Simulation summary

Re4CoSi in I422, (110) surface, no spin / DFT (r2SCAN) / γ_surf: 3.13 J/m^2
perovskite-type LuRh3B, (100) facet / DFT (r2SCAN) / γ_surf: 2.25 J/m^2
Y-Ni compound YNi2 in P6/mmm, no. 191, (10-11) facet / DFT (r2SCAN) / γ_surf: 1.45 J/m^2
nickel copper zinc antimonide NiCuZn3Sb3 in P3m1, no. 156, (10-13) facet, non-spin-polarized / DFT (r2SCAN) (remark: perhaps lowered by a distortion) / γ_surf: 0.66 J/m^2